Calculated properties

formula  system  theory  remark  result
amorphous In-Ga-Zn-O (In:Ga:Zn = 3:2:1)  O atom (bonded to 2 In, 1 Ga and 1 Zn; to 1 In, 1 Ga and 1 Zn without the defect; 3.67 Å from the defect) at interstitial H (charge -1; as a hydroxyl; nearest metals Ga at 2.4 Å, In at 2.8 Å, In at 2.9 Å, In at 3.1 Å and Ga at 3.1 Å)  LAK on r²SCAN geometries  such values missed their lab check; a learned potential made the glass; metals trap two of the electrons, and in HSE06 such forms are almost never as stable as charge +1; includes a lasting rearrangement of the glass  quadrupole coupling C_Q of ¹⁷O 2.35 MHz
amorphous In-Ga-Zn oxide (In:Ga:Zn = 1:2:1)  O atom (bonded to 3 Ga; 1.70 Å from the defect) at interstitial H (charge -1; as a hydroxyl; nearest metals Ga at 2.5 Å, Ga at 2.6 Å, Ga at 2.6 Å, Ga at 2.6 Å and In at 2.6 Å)  HSE06 on r²SCAN geometries  such values missed their lab check; a learned potential made the glass; metals trap two of the electrons, and in HSE06 such forms are almost never as stable as charge +1  quadrupole coupling C_Q of ¹⁷O -4.24 MHz
amorphous In-Ga oxide (In:Ga = 1:5)  O atom (bonded to 3 Ga; 3.27 Å from the defect) at an O vacancy (charge 0; the missing O was bonded to 3 Ga; nearest metals Ga at 1.5 Å, Ga at 1.6 Å, Ga at 2.3 Å, In at 3.1 Å and Ga at 3.4 Å)  LAK on r²SCAN geometries  such values missed their lab check; a learned potential made the glass  quadrupole coupling C_Q of ¹⁷O 4.37 MHz
amorphous Ga-Zn mixed oxide with a molar Ga-to-Zn ratio of 1:5  O atom (bonded to 4 Zn; 3.06 Å from the defect) at an O vacancy holding one H (charge +1; as H on metal; the missing O was bonded to 4 Zn; nearest metals Zn at 1.7 Å, Zn at 2.1 Å, Zn at 2.8 Å, Zn at 3.2 Å and Zn at 3.6 Å)  HSE06 on r²SCAN geometries  such values missed their lab check; a learned potential made the glass; includes a lasting rearrangement of the glass  quadrupole coupling C_Q of ¹⁷O -3.01 MHz
am-Ga2O3  O atom (bonded to 3 Ga at 1.85 to 1.98 Å) (the lower in coupling of 2 such), sample 4, generated by quenching, no defect introduced  r2SCAN  such values missed their lab check; a learned potential made the glass  quadrupole coupling C_Q of ¹⁷O 5.29 MHz; field-gradient asymmetry η 0.10
amorphous InGaZnO4 quenched at 270 K/ps  O atom (bonded to 2 In and 1 Zn; to 2 In, 1 Ga and 1 Zn without the defect; 2.49 Å from the defect) at an O vacancy holding one H (charge +1; as H on metal; the missing O was bonded to 1 In and 2 Ga; nearest metals Ga at 1.8 Å, Ga at 2.0 Å, In at 2.5 Å, In at 3.2 Å and Zn at 3.2 Å)  r2SCAN  such values missed their lab check; a learned potential made the glass; includes a lasting rearrangement of the glass  quadrupole coupling C_Q of ¹⁷O 5.86 MHz; field-gradient asymmetry η 0.86
amorphous In-Ga-Zn oxide (In:Ga:Zn = 5:1:6)  O atom (bonded to 3 In and 1 Zn; to 2 In and 2 Zn without the defect; 2.70 Å from the defect) at interstitial H (charge -1; as a hydroxyl; nearest metals Zn at 2.3 Å, Zn at 2.4 Å, In at 2.7 Å, In at 2.7 Å and In at 3.1 Å)  LAK on r²SCAN geometries  such values missed their lab check; a learned potential made the glass; metals trap two of the electrons, and in HSE06 such forms are almost never as stable as charge +1; includes a lasting rearrangement of the glass  quadrupole coupling C_Q of ¹⁷O 1.92 MHz
amorphous In-Zn oxide (In:Zn = 1:5)  O atom (bonded to 1 In and 3 Zn at 1.94 to 2.21 Å), defect-free, quenched sample 1  HSE06 on r²SCAN geometries  such values missed their lab check; a learned potential made the glass  quadrupole coupling C_Q of ¹⁷O -2.32 MHz
amorphous In-Zn mixed oxide with a molar In-to-Zn ratio of 1:3  O atom (bonded to 1 In and 3 Zn; 3.85 Å from the defect) at interstitial H (charge -1; as a hydroxyl; nearest metals Zn at 2.2 Å, Zn at 2.3 Å, In at 2.5 Å, In at 2.6 Å and In at 2.6 Å)  LAK on r²SCAN geometries  such values missed their lab check; a learned potential made the glass; it may ionize in a larger cell; metals trap two of the electrons, and in HSE06 such forms are almost never as stable as charge +1; includes a lasting rearrangement of the glass  quadrupole coupling C_Q of ¹⁷O 1.95 MHz
amorphous In-Ga-Zn-O (In:Ga:Zn = 4:1:1)  O atom (bonded to 2 In, 1 Ga and 1 Zn; 3.22 Å from the defect) at interstitial H (charge -1; as H on metal; nearest metals In at 1.7 Å, In at 2.1 Å, In at 3.1 Å, Ga at 3.2 Å and Ga at 3.4 Å)  LAK on r²SCAN geometries  such values missed their lab check; a learned potential made the glass; usually not the lowest form at this charge  quadrupole coupling C_Q of ¹⁷O 3.30 MHz
amorphous Ga-Zn mixed oxide with a molar Ga-to-Zn ratio of 1:2  O atom (bonded to 1 Ga and 2 Zn; to 2 Ga and 2 Zn without the defect; 2.70 Å from the defect) at an O vacancy holding two H (charge 0; as two H on metals; the missing O was bonded to 2 Ga and 1 Zn; nearest metals Ga at 1.8 Å, Zn at 2.0 Å, Zn at 2.5 Å, Zn at 2.6 Å and Zn at 3.5 Å)  r2SCAN  such values missed their lab check; a learned potential made the glass; includes a lasting rearrangement of the glass; the sign means little, as η is near 1  quadrupole coupling C_Q of ¹⁷O 4.31 MHz; field-gradient asymmetry η 0.95
am-In2O3  O atom (neighbours In at 2.04 Å (which has 6 O), In at 2.05 Å (5 O), In at 2.09 Å (5 O); 2.89 Å from the defect) at an O vacancy holding one H (charge +1; as H on metal; the missing O was bonded to 4 In; nearest metals In at 1.8 Å, In at 2.6 Å, In at 2.6 Å, In at 3.6 Å and In at 3.6 Å)  r2SCAN  such values missed their lab check; a learned potential made the glass; includes a lasting rearrangement of the glass  quadrupole coupling C_Q of ¹⁷O 4.67 MHz; field-gradient asymmetry η 0.28
amorphous In-Ga-Zn-O (In:Ga:Zn = 1:3:2)  O atom (bonded to 1 In and 2 Ga; 2.93 Å from the defect) at an O vacancy holding one H (charge +1; as H on metal; the missing O was bonded to 1 In, 1 Ga and 1 Zn; nearest metals Zn at 1.8 Å, In at 2.2 Å, Ga at 2.7 Å, Zn at 3.3 Å and Zn at 3.7 Å)  LAK on r²SCAN geometries  such values missed their lab check; a learned potential made the glass  quadrupole coupling C_Q of ¹⁷O 4.48 MHz
amorphous In-Ga mixed oxide with a molar In-to-Ga ratio of 1:1  O atom (bonded to 1 In and 3 Ga; to 3 Ga without the defect; 3.34 Å from the defect) at an O vacancy holding one H (charge -1; as H on metal; the missing O was bonded to 1 In and 2 Ga; nearest metals In at 1.5 Å, Ga at 1.7 Å, Ga at 2.7 Å, Ga at 3.5 Å and In at 3.7 Å)  r2SCAN  such values missed their lab check; a learned potential made the glass; metals trap two of the electrons, and in HSE06 such forms are almost never as stable as charge +1  quadrupole coupling C_Q of ¹⁷O 2.09 MHz; field-gradient asymmetry η 0.56
amorphous In-Ga-Zn-O (In:Ga:Zn = 2:1:1)  O atom (neighbours In at 2.08 Å (which has 6 O), In at 2.15 Å (4 O), In at 2.15 Å (5 O), In at 2.57 Å (5 O); 3.49 Å from the defect) at an O vacancy (charge 0; the missing O was bonded to 4 In; nearest metals In at 1.9 Å, In at 2.2 Å, In at 2.6 Å, In at 2.7 Å and Zn at 3.2 Å)  r2SCAN  such values missed their lab check; a learned potential made the glass  quadrupole coupling C_Q of ¹⁷O -2.64 MHz; field-gradient asymmetry η 0.35
amorphous In-Zn oxide (In:Zn = 5:1)  O atom (bonded to 3 In and 1 Zn at 1.97 to 2.39 Å), defect-free, quenched sample 1  HSE06 on r²SCAN geometries  such values missed their lab check; a learned potential made the glass  quadrupole coupling C_Q of ¹⁷O -2.86 MHz
amorphous In-Ga-Zn-O (In:Ga:Zn = 2:1:2)  O atom (bonded to 3 In; 2.93 Å from the defect) at an O vacancy holding one H (charge +1; as H on metal; the missing O was bonded to 3 In and 1 Ga; nearest metals Ga at 1.8 Å, In at 2.4 Å, In at 2.5 Å, In at 2.5 Å and Ga at 3.6 Å)  HSE06 on r²SCAN geometries  such values missed their lab check; a learned potential made the glass  quadrupole coupling C_Q of ¹⁷O 5.53 MHz
amorphous In-Ga-Zn-O (In:Ga:Zn = 2:2:1)  O atom (bonded to 1 In and 2 Ga at 1.82 to 2.31 Å), sample 2, generated by quenching, no defect introduced  r2SCAN  such values missed their lab check; a learned potential made the glass; the sign means little, as η is near 1  quadrupole coupling C_Q of ¹⁷O 3.66 MHz; field-gradient asymmetry η 0.97
amorphous In-Ga-Zn-O (In:Ga:Zn = 10:1:1)  O atom (neighbours In at 2.02 Å (which has 5 O), In at 2.04 Å (5 O), In at 2.15 Å (4 O); 3.19 Å from the defect) at an O vacancy (charge 0; the missing O was bonded to 2 In and 1 Ga; nearest metals In at 1.7 Å, In at 1.8 Å, Ga at 2.2 Å, In at 3.6 Å and Zn at 3.8 Å)  HSE06 on r²SCAN geometries  such values missed their lab check; a learned potential made the glass; it may ionize in a larger cell  quadrupole coupling C_Q of ¹⁷O 4.72 MHz; field-gradient asymmetry η 0.42
amorphous Ga-Zn mixed oxide with a molar Ga-to-Zn ratio of 5:1  O atom (bonded to 1 Ga and 2 Zn at 1.80 to 1.97 Å), sample 1, generated by quenching, no defect introduced  LAK on r²SCAN geometries  such values missed their lab check; a learned potential made the glass  quadrupole coupling C_Q of ¹⁷O 4.31 MHz
amorphous In-Ga-Zn-O (In:Ga:Zn = 5:1:3)  O atom (bonded to 2 In and 1 Ga; 3.67 Å from the defect) at an O vacancy holding one H (charge -1; as H on metal; the missing O was bonded to 1 Ga and 2 Zn; nearest metals Zn at 2.0 Å, Zn at 2.0 Å, Ga at 2.1 Å, In at 2.6 Å and Ga at 3.3 Å)  r2SCAN  such values missed their lab check; a learned potential made the glass; metals trap two of the electrons, and in HSE06 such forms are almost never as stable as charge +1  quadrupole coupling C_Q of ¹⁷O 4.62 MHz; field-gradient asymmetry η 0.88
amorphous In-Ga-Zn-O (In:Ga:Zn = 1:4:1)  O atom (bonded to 1 In and 3 Ga; to 1 In and 2 Ga without the defect; 2.43 Å from the defect) at an O vacancy holding one H (charge +1; as H on metal; the missing O was bonded to 3 Ga; nearest metals Ga at 1.8 Å, Ga at 2.0 Å, Ga at 2.2 Å, Ga at 3.1 Å and Zn at 3.1 Å)  r2SCAN  such values missed their lab check; a learned potential made the glass  quadrupole coupling C_Q of ¹⁷O 2.79 MHz; field-gradient asymmetry η 0.19
amorphous In-Ga-Zn-O (In:Ga:Zn = 4:2:3)  O atom (bonded to 1 In, 1 Ga and 1 Zn; 3.14 Å from the defect) at an O vacancy (charge +2; the missing O was bonded to 1 In, 1 Ga and 2 Zn; nearest metals Zn at 2.1 Å, In at 2.5 Å, Ga at 2.6 Å, Zn at 2.7 Å and Zn at 3.5 Å)  LAK on r²SCAN geometries  such values missed their lab check; a learned potential made the glass; includes a lasting rearrangement of the glass  quadrupole coupling C_Q of ¹⁷O 5.72 MHz
amorphous In-Ga-Zn-O (In:Ga:Zn = 2:3:1)  O atom (bonded to 2 In and 1 Ga; 3.82 Å from the defect) at interstitial H (charge -1; as a hydroxyl; nearest metals Ga at 2.4 Å, In at 2.6 Å, Ga at 2.6 Å, In at 3.0 Å and Zn at 3.1 Å)  LAK on r²SCAN geometries  such values missed their lab check; a learned potential made the glass; metals trap two of the electrons, and in HSE06 such forms are almost never as stable as charge +1  quadrupole coupling C_Q of ¹⁷O 4.37 MHz
amorphous In-Ga-Zn-O (In:Ga:Zn = 3:1:2)  O atom (bonded to 2 In, 1 Ga and 1 Zn; 3.35 Å from the defect) at interstitial H (charge +1; as a hydroxyl; nearest metals Zn at 2.3 Å, Zn at 2.5 Å, Zn at 2.5 Å, In at 2.6 Å and In at 2.7 Å)  r2SCAN  such values missed their lab check; a learned potential made the glass  quadrupole coupling C_Q of ¹⁷O 2.28 MHz; field-gradient asymmetry η 0.55
amorphous In-Ga-Zn oxide (In:Ga:Zn = 1:1:4)  O atom (bonded to 2 Ga and 2 Zn; to 2 Ga and 1 Zn without the defect; 3.07 Å from the defect) at an O vacancy holding one H (charge -1; as H on metal; the missing O was bonded to 1 In and 3 Zn; nearest metals Ga at 1.5 Å, In at 1.8 Å, Zn at 2.5 Å, Zn at 2.6 Å and Zn at 3.3 Å)  LAK on r²SCAN geometries  such values missed their lab check; a learned potential made the glass; metals trap two of the electrons, and in HSE06 such forms are almost never as stable as charge +1  quadrupole coupling C_Q of ¹⁷O -2.85 MHz
amorphous In-Ga mixed oxide with a molar In-to-Ga ratio of 2:1  O atom (of a hydroxyl; neighbours Ga at 1.91 Å (which has 4 O), Ga at 1.95 Å (5 O); H at 1.016 Å; 1.02 Å from the defect) at interstitial H (charge +1; as a hydroxyl; nearest metals Ga at 2.3 Å, Ga at 2.5 Å, In at 2.7 Å, In at 3.1 Å and In at 3.3 Å)  LAK on r²SCAN geometries  such values missed their lab check; a learned potential made the glass; includes a lasting rearrangement of the glass  quadrupole coupling C_Q of ¹⁷O 4.98 MHz; field-gradient asymmetry η 0.52
amorphous In-Ga-Zn-O (In:Ga:Zn = 3:1:1)  O atom (bonded to 3 In and 1 Ga; 2.88 Å from the defect) at interstitial H (charge +1; as a hydroxyl; nearest metals In at 2.4 Å, In at 2.8 Å, Zn at 2.8 Å, In at 2.8 Å and In at 2.9 Å)  HSE06 on r²SCAN geometries  such values missed their lab check; a learned potential made the glass; the sign means little, as η is near 1  quadrupole coupling C_Q of ¹⁷O 2.52 MHz
amorphous In-Ga-Zn oxide (In:Ga:Zn = 1:1:2)  O atom (bonded to 1 In and 3 Zn at 1.98 to 2.10 Å), defect-free, quenched sample 2  LAK on r²SCAN geometries  such values missed their lab check; a learned potential made the glass  quadrupole coupling C_Q of ¹⁷O 3.77 MHz